## Hf2Nb2Se3STe4 (space group P1)
rVV10 results
atomic volume: 26.6 Å³ per atom

## RbLiSnBr6 (space group P312)
r²SCAN results
atomic volume: 35.6 Å³ per atom

## Au6In3Sb2 (space group P2_1/c)
r²SCAN results
atomic volume: 22.3 Å³ per atom

## CGeSi6 (space group Cmm2)
r²SCAN results
atomic volume: 18.8 Å³ per atom